Calculated properties

Mn/Cu(111) (single adatom, B step, triangular microfacet) by RPBE (remark: the same calculation in r2SCAN+rVV10 missed its lab check on metal adatoms) → adsorption energy at the step foot, relative to the free atom (negative = bound) -2.653 eV